Simulation summary

D024 ZrPt3 (space group P63/mmc), (0001) surface, 11.5 Å film
functional: PBEsol
density of electronic states g(E) within roughly 0.2 eV on either side of the Fermi level: 0.537 states/eV per atom

S5Sc5Se (space group C2/m), (100) surface plane, 5.5 Å thick film
functional: r2SCAN
density of electronic states g(E) within roughly 0.2 eV on either side of the Fermi level: 0.379 states/eV per atom

Mn3CoSi (space group P213), (001) surface, 11.9 Å film
functional: PBEsol
remark: doubtful: the cells may be in different spin or electronic states, so their differences needn't come from the stated change
density of electronic states g(E) within roughly 0.2 eV on either side of the Fermi level: 1.058 states/eV per atom
spin polarization near EF: 6.25 %

Mo3Nb2Ti (space group Cmm2), (100) surface plane, 9.5 Å thick film
functional: HSE03
density of electronic states g(E) within roughly 0.2 eV on either side of the Fermi level: 0.858 states/eV per atom

Ni2AuSn4 (space group R-3m), (10-11) surface, 7.2 Å film
functional: r2SCAN+rVV10
density of electronic states g(E) within roughly 0.2 eV on either side of the Fermi level: 0.400 states/eV per atom

BiCaPd, (110)-oriented slab, ca. 7 Å thick
functional: r2SCAN
remark: doubtful
density of electronic states g(E) within roughly 0.2 eV on either side of the Fermi level: 0.785 states/eV per atom

GePdPt (space group P4/nmm), (100) surface plane, 5.7 Å thick film
functional: r2SCAN
remark: doubtful
density of electronic states g(E) within roughly 0.2 eV on either side of the Fermi level: 0.427 states/eV per atom

BaPt2Zn4, (100)-oriented slab, roughly 8 angstroms thick, using the ordered phase's crystallographic axes
functional: PBEsol
density of electronic states g(E) within roughly 0.2 eV on either side of the Fermi level: 0.380 states/eV per atom

Ge3MoPt2 (space group Pmc21), (010) surface plane, 9.3 Å thick film
functional: SOGGA
density of electronic states g(E) within roughly 0.2 eV on either side of the Fermi level: 0.612 states/eV per atom

Co2Fe3Pd (space group P4/mmm), (110) surface plane, 3.8 Å thick film
functional: r2SCAN
density of electronic states g(E) within roughly 0.2 eV on either side of the Fermi level: 0.495 states/eV per atom
spin polarization near EF: -48.57 %
largest atomic spin magnetic moment: 3.251 μ_B

CaFeNiAs2, (100) film, about 8 Å thick, with P for the outermost As
functional: r2SCAN
density of electronic states g(E) within roughly 0.2 eV on either side of the Fermi level: 0.410 states/eV per atom
spin polarization near EF: 20.74 %
largest atomic spin magnetic moment: 2.559 μ_B

Au5Ga2Ge2 (space group C2/m), (110) surface plane, 10.5 Å thick film
functional: BEEF-vdW
density of electronic states g(E) within roughly 0.2 eV on either side of the Fermi level: 0.355 states/eV per atom

NiPdTe (space group Pnma), (010) surface plane, 5.6 Å thick film
functional: TM
density of electronic states g(E) within roughly 0.2 eV on either side of the Fermi level: 0.702 states/eV per atom

Ag6CaSr2, (10-10)-oriented slab, film thickness ca. 7 Å, Miller–Bravais indices {11-20} in the underlying hexagonal lattice
functional: r2SCAN
remark: doubtful: the k-mesh, or the interpolation on it, may be too coarse
density of electronic states g(E) within roughly 0.2 eV on either side of the Fermi level: 0.322 states/eV per atom

Mn2FeSn (space group F-43m)
functional: HISS
density of electronic states g(E) within roughly 0.2 eV on either side of the Fermi level: 0.489 states/eV per atom
spin polarization near EF: -61.84 %
largest atomic spin magnetic moment: 4.258 μ_B

RhNiP (space group P-62m), (10-10) surface, 20.4 Å film
functional: optB88-vdW
density of electronic states g(E) within roughly 0.2 eV on either side of the Fermi level: 0.559 states/eV per atom

Hf6PtTe2 (space group P-62m), (10-10) surface plane, 19.8 Å thick film
functional: PBEsol
density of electronic states g(E) within roughly 0.2 eV on either side of the Fermi level: 0.802 states/eV per atom

Sc3Zn4Al2 (space group C2/m), (001) surface, 21.8 Å film
functional: BLYP
density of electronic states g(E) within roughly 0.2 eV on either side of the Fermi level: 0.613 states/eV per atom

Al2Hf2Ni3Pd (space group P3m1), (11-20) surface plane, 6.1 Å thick film
functional: HSE06
density of electronic states g(E) within roughly 0.2 eV on either side of the Fermi level: 0.567 states/eV per atom

manganese mononitride (space group I4/m), (100) surface plane, 11.1 Å thick film
functional: PBEsol
density of electronic states g(E) within roughly 0.2 eV on either side of the Fermi level: 0.685 states/eV per atom
spin polarization near EF: -9.99 %
largest atomic spin magnetic moment: 1.573 μ_B

Cu2IrNi (space group P4mm), (110) surface plane, 9.2 Å thick film
functional: HSE06
density of electronic states g(E) within roughly 0.2 eV on either side of the Fermi level: 0.669 states/eV per atom

CrRh2, (001)-oriented slab, roughly 11 Å in thickness, outermost Cr sites occupied by V
functional: HSE06
density of electronic states g(E) within roughly 0.2 eV on either side of the Fermi level: 0.491 states/eV per atom

GeInLa2 (space group Amm2), (010) surface plane, 9.2 Å thick film
functional: PBEsol
density of electronic states g(E) within roughly 0.2 eV on either side of the Fermi level: 1.103 states/eV per atom

LaSiZn (space group I-4m2), (100) surface plane, 8.5 Å thick film
functional: r2SCAN+SOC
density of electronic states g(E) within roughly 0.2 eV on either side of the Fermi level: 0.604 states/eV per atom